DFT results

Crystal & Space group & System & Functional & Remark & Defect formation enthalpy ΔH$_f$ [eV] \\
\hline
Ca2TiO4 & Fddd & neutral Ti-on-Ca antisite, 28-atom cell, from the pure elements & r2SCAN & - & 2.64 \\
Ti$_2$MnPt$_2$CuAl$_2$ & P-4m2 & neutral vacant Pt site (VPt) (site 2 of 2), 32-atom supercell, referenced to the pure elements & rev-vdW-DF2 & doubtful: it includes the strain energy of another functional's geometry & 2.59 \\
FrRbSb3 & Fmmm & neutral Fr vacancy, 30-atom cell, from the pure elements & r2SCAN+SOC & doubtful: it includes the strain energy of another functional's geometry & 1.95 \\
GaAl5P3Sb3 & Pmm2 & neutral Al vacancy (next to 4 P), 24-atom cell, from the pure elements & HSE06 & doubtful: it includes the strain energy of another functional's geometry & 5.07 \\